r2SCAN+rVV10 predicts that trigonal SrMg$_2$Br$_6$ [P$\bar{3}$1m] has an enthalpy of formation of -1.92 eV atom⁻¹.